DFT results

DFT-HSE06 gives anti-Ruddlesden–Popper As₂Ba₄O (I4/mmm) a calculated energy gap of 1.3 eV.